Simulation summary

amorphous InGaZnO4, O atom (bonded to 2 In, 1 Ga and 1 Zn; to 1 In, 1 Ga and 2 Zn without the defect; 2.81 Å from the defect) at interstitial H (charge -1; as H on metal; nearest metals Zn at 1.6 Å, Zn at 1.7 Å, In at 3.2 Å, In at 3.2 Å and Ga at 3.3 Å) / HSE06 on r²SCAN geometries (remark: such values missed their lab check; a learned potential made the glass; usually not the lowest form at this charge) / ¹⁷O quadrupole coupling constant (C_Q) 0.76 MHz